First-principles data

Q: What does HSE06@PBE give for thortveitite-type In2O7Si2?
A: The calculated smallest direct gap is 4.696 eV.